crystal, symmetry, functional, magnetic moment per atom [μB per atom]
wilkmanite (Ni3Se4), C2/m, r2SCAN, 0.1